First-principles data

orthorhombic Li5CrCl8 in Cmmm, no. 65 by PBEsol+DMFT -> largest persistent d-electron local moment in the paramagnet 3.067 Bohr magnetons, maximum instantaneous local moment of a d shell 3.225 Bohr magnetons
LaPd3RhHg in R3m by HSE06 -> calculated electronic band gap 0.0 eV
CdZnS2 in Pmc21, (110) surface, 10.2 Å film by N12 -> E_vac − E_VBM 5.8 eV
monoclinic K2CdCl4 in C2/m, no. 12, Br at the Cl position (next to 2 Cd), 1 in 16 by CAM-B3LYP -> calculated largest gap near E_F 7.920 eV, calculated gap between the highest occupied and lowest unoccupied levels 7.920 eV
Cu2ZnO4 in R3m, neutral O vacancy (site 1 of 4), 28-atom cell, from the pure elements by LDA (remark: doubtful: it includes the strain energy of another functional's geometry) -> ΔE_f 0.8 eV
monoclinic ordered Cs0.5Rb0.5NaCuP in Pm, no. 6 by MACE-MPA-0 (machine-learned potential) -> bulk elastic modulus 20 GPa
orthorhombic Hf3Co2Si3 in Cmcm, no. 63 by SOGGA -> average DOS within approximately ±0.4 eV of the Fermi level 0.715 states/eV per atom
orthorhombic AgCu4Al3 in Pmma, no. 51, neutral antisite Al on the Ag sublattice, 32-atom cell, from the pure elements by MACE-MPA-0 (machine-learned potential) -> ΔE_f -0.3 eV
orthorhombic lanthanum gallium oxide in Pnma, no. 62, C at the O position (site 1 of 2), 1 in 24 by r²SCAN (remark: doubtful) -> calculated largest gap near E_F 1.637 eV; vs measured: undoped LaGaO3 (orthorhombic perovskite, Pnma): band gap 4.4 eV
orthorhombic Au2Sn2Sb in Cmc2_1, no. 36 by PET-OMAD-S (machine-learned potential) -> min. optical phonon freq. at Γ (imag. as negative) 24.84 1/cm
FeNiRh4S8 in F-43m by r²SCAN -> cell volume per atom 16 Å^3/atom
chalcopyrite CGSe in I-42d, no. 122, Ru at the Ga position, 1 in 8 by SOGGA -> total spin magnetic moment of the cell 0.987 Bohr magnetons, largest on-site spin moment 0.584 Bohr magnetons
CoPdNi2 in I-4m2, (100) surface, 8.9 Å film by PBEsol -> E_vac − E_F 5.0 eV
monoclinic Ag6Al (001) in C2/m, no. 12, 18.8 Å film by PBEsol -> average DOS within approximately ±0.2 eV of the Fermi level 0.279 states/eV per atom
Sc2AsS in R-3m, (11-20) surface, 7.5 Å film by HSE06 -> average DOS within approximately ±0.2 eV of the Fermi level 0.438 states/eV per atom
trigonal NbW3S5Te3 in P3m1, no. 156, Sb at the Te position (site 1 of 3), 1 in 12 by HSE06 (remark: doubtful: it includes the strain energy of another functional's geometry) -> ΔE_sub 1.1 eV
rhombohedral ordered Hg0.25Zn0.75S0.75Se0.25 (11-20) in R3m, no. 160, 5.9 Å film by PBEsol -> calculated direct gap E_g,dir 1.762 eV
rhombohedral NaLi2CoF6 in R3, no. 146, Zn at the Li position (6-fold site), 1 in 8 by HSE06 -> calculated gap between the highest occupied and lowest unoccupied levels 0.000 eV, total spin magnetic moment of the cell 15 Bohr magnetons, largest on-site spin moment 3.303 Bohr magnetons
orthorhombic Cs2AgNbS4 (010) in Fddd, no. 70, 7.0 Å film by LDA -> E_vac − E_VBM 4.6 eV
tetragonal MoRh3Zn2 (110) in P4/mmm, no. 123, 6.0 Å film by HSE06 -> E_vac − E_F 4.7 eV
ScNi2Al2 in P4/nmm, Lu substituting for Sc, 1 in 8 by r²SCAN -> average DOS within approximately ±0.4 eV of the Fermi level 0.626 states/eV per atom
tetragonal BaSrCa2Sb2O (100) in I4mm, no. 107, 4.8 Å film by HISS -> electron affinity 1.5 eV
magnesium metasilicate post-perovskite (110) in Cmcm, no. 63, 5.2 Å film by HISS -> E_vac − E_VBM 8.6 eV
cubic rubidium hydride in Pm-3m, no. 221, Ba at the Rb position, 1 in 16 by r²SCAN (remark: doubtful: the moment doesn't fit the electron count, so bands are partly filled on this k-mesh) -> total spin magnetic moment of the cell 0.777 Bohr magnetons, largest on-site spin moment 0.045 Bohr magnetons